DFT results

NiAl (CsCl prototype), Σ5 (310)[001] symmetric tilt GB, P on Ni site, one solute atom per 0.78 nm²
functional: r2SCAN
remark: not checked against measurements; the host has moments that may be an artifact
Rice-Wang strengthening energy per solute atom (positive = strengthening, negative = embrittling), solute left at its as-cleaved site: -1.17 eV
change in ideal work of separation per area, solute remaining where cleavage leaves it: -0.24 J/m2
segregation energy at the free surface without solute redistribution after cleavage, zero at a substitutional site in bulk NiAl (negative = segregates): -3.33 eV

rutile (001) TiO₂/HfO₂ SL, 1 and 3 cation planes in turn, stress-free, space group Cmmm, the ideal rutile cell's axes a ≤ b
functional: PBEsol on r²SCAN+rVV10 geometries
remark: not checked against measurements
mean Hf Born charge Z* parallel to a: 5.54 e
mean Hf BEC along b: 5.54 e
⟨Z*cc⟩ of Hf: 6.53 e
mean Ti Born charge Z* parallel to a: 5.86 e
mean Ti BEC along b: 5.86 e
⟨Z*cc⟩ of Ti: 6.58 e

amorphous phase of In-Ga-Zn-O with 1:1:4 cation stoichiometry, Zn atom (bonded to 4 O; 2.85 Å from the defect) at an O vacancy holding one H (charge +1; as H on metal; the missing O was bonded to 1 Ga and 2 Zn; nearest metals Ga at 1.7 Å, Zn at 1.9 Å, Zn at 2.9 Å, Ga at 3.4 Å and Zn at 3.4 Å)
functional: r2SCAN
remark: not checked against measurements; a learned potential made the glass; without the cell's charged background, about 0.2 eV higher per unit of positive charge; with the core hole its sign may differ
initial-state chemical shift of the Zn 1s binding energy from its mean in the defect-free film: 0.63 eV
initial-state ΔBE(Zn 1s) vs. the same atom without the defect: 0.72 eV

Cu native-oxide surrogate, Cu₂O(100) with 5.6 bridging OH per square nanometer, H2O adsorbed on a full inhibitor layer of bis(dimethylamino)dimethylsilane (bound by SiMe2(NMe2)2 + H* → SiC4H12N* + C2H7N; 1.4 per nm²), 1.43 nm² cell, gas at 10 Pa
functional: transition-state theory on optB88-vdW//r²SCAN+rVV10
remark: r2SCAN+rVV10 missed its lab check on layers' densities and losses
log10 of the fractional coverage of physisorbed or chemisorbed intact molecules in equilibrium with the gas at 250 °C, not counting reactions: -6.7

H interstitial in a stack of monoclinic HfO₂(010) between two TiN(001) electrodes with 3.7 more O per nm², 2.7 Å inside the electrode from interface 1, 9.4×10¹³ per cm²
functional: HSE06
remark: one site in one model; only its sign was checked against measurements
Δφbn (positive if EWF rises): 0.00 eV

N/Ti-terminated TiN(100) with adsorbed Ti(CH₃)
functional: rev-vdW-DF2
remark: this method missed its lab check
ΔEf (vs. Ti(s), CH₄(g), H₂(g)): 1.81 eV

β-Si3N4 (P63/m), Re on Si's site
functional: DD-RSH-CAM
nearest-neighbour Re–N distance, charge state +2: 1.83 Å
off-center displacement of Re (charge state +2): 0.12 Å
nearest-neighbour Re–N distance, charge state +1: 1.84 Å
off-center displacement of Re (charge state +1): 0.21 Å
nearest-neighbour Re–N distance, charge state 0: 1.89 Å
off-center displacement of Re (charge state 0): 0.30 Å

ZrO₂ in the tetragonal P42/nmc structure with Ag replacing 6.25% of the cations, charge-balanced by vacancies on 4.69% of the O sites, stress-free, one quasi-random Zr30Ag2O61 cell
functional: HSE06
remark: not checked against measurements; the tetragonal cell is distorted, and is tetragonal only on average
calculated VBM–CBM gap (counting any defect levels): 4.6 eV

shorted ferroelectric capacitor with P4mm BaTiO₃(001) meeting the terminal Ir plane of IrAl(001) at both interfaces, 16 cation planes thick, ending in TiO2 below and BaO above, CsCl-type IrAl strained to fit the film, abrupt single-domain model, polarized toward the top interface, planes counted from the interface that the polarization points away from
functional: r²SCAN+rVV10
remark: not checked against measurements; the electrode is strained by up to 6.2%
layer-projected DOS at the Fermi energy, cation layer 1: 0.12 per eV per cation
layer-projected DOS at the Fermi energy, cation layer 2: 0.0053 per eV per cation
layer-projected DOS at the Fermi energy, cation layer 3: 0.0044 per eV per cation
layer-projected DOS at the Fermi energy, cation layer 4: 8.6e-05 per eV per cation
layer-projected DOS at the Fermi energy, cation layer 5: 0.00019 per eV per cation
layer-projected DOS at the Fermi energy, cation layer 6: 2.6e-06 per eV per cation

bare Ru(0001), reaction BuNH2 → C4H10N* + H* (by C-H scission; BuNH2 = butylamine), 1.01 nm² cell
functional: RPBE//r²SCAN+rVV10
remark: r2SCAN+rVV10 missed its lab check on barriers
ETS − EIS, with the adsorbed state as initial state (IS): 0.83 eV
ETS relative to the separated reactants: 0.57 eV

gas-phase reaction Al(N(CH3)2)2(MeCp) → AlH(N(CH3)2)(MeCp) + CH3NCH2
functional: PBE0-D3(BJ)
remark: not checked against measurements
molar enthalpy of reaction at 298 K: 152.6 kJ/mol
ΔrS at 298 K, 1 bar: 171 J/(mol K)

amorphous In-Ga-Zn oxide (In:Ga:Zn = 2:2:1), O atom (neighbours Ga at 1.82 Å (which has 4 O), Zn at 2.04 Å (5 O), In at 2.20 Å (6 O)), defect-free, quenched sample 1, 1 eV broadening, energy scale calibrated to ZnO's measured peak
functional: r²SCAN with half a core hole
remark: not checked against measurements; a learned potential made the glass
cross section at the 1st of 3 maxima in the O K-edge NEXAFS spectrum: 1.13 Mb
O K-edge absorption cross section at the 2nd of 3 peaks: 1.04 Mb
O K-edge absorption cross section at the 3rd of 3 peaks: 1.03 Mb

alpha-quartz SiO₂ (P3₂21), C–F complex (C_Si–F_O), charge -1, C1 symmetry, local vibrational mode: the 2nd highest of 3, in a phonon gap
functional: r2SCAN
remark: its lab check passed, but had no case like this
harmonic frequency ω: 937 1/cm
harmonic vibrational wavenumber after ¹²C → ¹³C isotopic substitution of the defect's C: 931 1/cm

aqueous-phase HCl attack that cleaves the Zr–O bond of the Zr-silicate model cluster Zr(OH)₃-OSi(OH)₃, 3 further explicit waters, etchant at 1 mol/L, its parts already together, a path on which the metal first binds the new group
functional: ωB97M-V/SMD//B3LYP-D4
remark: this method missed its lab check; the vibrations don't confirm a saddle; the metal has fewer neighbors than in many solids, so may react far more easily than its film; the metal may hold too few waters; ωB97M-V's barriers on metals are below measured ones; forms with a further bridge, which can be much lower, were left out
gas-phase electronic term ΔE‡_gas of the Gibbs energy of activation at 25 °C: -14.8 kJ/mol
continuum solvation contribution to the Gibbs energy of activation at 25 °C: 77.8 kJ/mol
zero-point energy contribution to the Gibbs free energy of activation at 25 °C: 2.0 kJ/mol
ΔH‡_thermal (25 °C, excl. ZPE): -5.6 kJ/mol
−TΔS‡ at 25 °C: 11.1 kJ/mol

wurtzite GaN with Zn on 33.3% of the cation sites and Ta on 16.7% of the cation sites, stress-free, one quasi-random Ga24Zn16Ta8N48 cell, single domain
functional: LDA
remark: not checked against measurements
elastic stiffness coefficient c11 (Voigt notation): 286 GPa
elastic stiffness coefficient c12 (Voigt notation): 136 GPa
elastic stiffness coefficient c13 (Voigt notation): 112 GPa
elastic stiffness coefficient c33 (Voigt notation): 253 GPa
elastic stiffness coefficient c44 (Voigt notation): 68 GPa

amorphous InGaZnO4 of low density (5.53 g/cm³), In atom (bonded to 4 O; to 5 O without the defect; 2.33 Å from the defect) at an O vacancy holding one H (charge +1; as H on metal; the missing O was bonded to 1 In, 1 Ga and 2 Zn; nearest metals Ga at 1.9 Å, Zn at 2.0 Å, In at 2.3 Å, Zn at 2.6 Å and Ga at 3.5 Å)
functional: HSE06 on r²SCAN geometries
remark: such values missed their lab check, which had only other elements; a learned potential made the glass
QCC C_Q for In-115: -197 MHz

the gas-phase dissociative electron attachment e⁻ + Hf(NH2)(NMe2)3 → Hf(NH2)(NMe2)2⁻ + NMe2
functional: r²SCAN-D4//ωB97X-D3(BJ)
remark: not checked against measurements
reaction threshold energy from thermochemistry at 0 K: 3.74 eV

Si(111), with one H on each top Si atom, surface Si atom (bonded to H and 3 Si; 0.9 Å below the adsorbate-free surface's top heavy atom) beside intact adsorbed RuO4, coverage 0.87 per nm²
functional: r²SCAN ΔSCF on r²SCAN+rVV10 geometries
remark: its lab check passed, but had no case like this; at best metastable, as a reacted form is lower; a bond of the surface opens
silicon 2p3/2 ionisation energy referred to the adsorbate-free surface's vacuum level after calibration against a single measured line: 104.18 eV
Si 2p3/2 CLS relative to the substrate component: 0.19 eV
ΔBE_initial(Si 2p3/2) vs. substrate peak: 0.07 eV
final-state term of ΔEB(Si 2p3/2) relative to the substrate peak: 0.12 eV

gas-phase reaction Zn(NMe2)2 → ZnH(NMe2) + MeN=CH2
functional: ωB97M(2)//PBE0-D3(BJ)
remark: not checked against measurements
enthalpy of activation, ΔH‡, at T = 298 K for one step: 179.6 kJ/mol

amorphous phase of In-Ga-Zn-O with 4:1:1 cation stoichiometry, O atom (neighbours Zn at 1.88 Å (which has 4 O), Zn at 1.95 Å (5 O), In at 2.10 Å (5 O); 2.62 Å from the defect) at interstitial H (charge -1; as H on metal; nearest metals In at 1.8 Å, In at 2.5 Å, In at 2.9 Å, Zn at 3.3 Å and Zn at 3.5 Å)
functional: HSE06 on r²SCAN geometries
remark: such values missed their lab check; a learned potential made the glass; usually not the lowest form at this charge; includes a lasting rearrangement of the glass
¹⁷O quadrupolar coupling constant C_Q: 4.77 MHz
asymmetry ηQ of the quadrupole coupling tensor: 0.40

gaseous WF4Cl, name: chlorotetrafluorotungsten
functional: ωB97X-D3(BJ)
highest fluorine atomic spin population (Hirshfeld): 0.08
Hirshfeld spin density on Cl: 0.07

hydroxylated monoclinic HfO2(-111), with 2.3 terminal OH and 2.3 bridging OH per nm², Hf atom (bonded to 4 I, and to O of the surface) of intact adsorbed HfI4, coverage 0.76 per nm²
functional: HSE06 ΔSCF on r²SCAN+rVV10 geometries
remark: its lab check passed, but had no case like this; its calibration, in a metal, may not carry over; at best metastable, as a reacted form is lower; a bond of the surface opens; less sure for a transition metal in a compound
hafnium 4f7/2 ionisation energy referred to the adsorbate-free surface's vacuum level after calibration against a single measured line: 22.17 eV

one C atom on free-standing monolayer h-BN with a divacancy
functional: RPBE-D3(0) on r²SCAN+rVV10 geometries
remark: r2SCAN+rVV10 missed the one such barrier measured; the top is a crossing of two spin states, not a saddle; partly strain, at r2SCAN+rVV10's lattice constant
ETS for permeation (relative to the free atom): -7.95 eV

Si–N bond cleavage in Si(OH)₃-NHCH₃ (a cluster model of SiCN) by HF₂⁻ in aqueous solution, 3 further explicit waters, etchant at 1 mol/L, associative path
functional: ωB97M-V/SMD//B3LYP-D4
remark: this method missed its lab check
ΔEel(separated reactants → reactant complex): -73.5 kJ/mol
electronic energy of the first transition state (Si-F bond formation) relative to the separated reactants: -61.4 kJ/mol
ΔEel(separated reactants → intermediate adduct): -121.7 kJ/mol
electronic energy of TS2 (Si-N bond cleavage) relative to the separated reactants: -100.6 kJ/mol
electronic energy change from the isolated reactants to the product complex: -135.3 kJ/mol